Simulation summary

[r2SCANh, of the electrons alone, at long wavelengths] orthorhombic O9 Sb2 W2 (No. 60): optical birefringence = 0.138, refractive index n = 2.248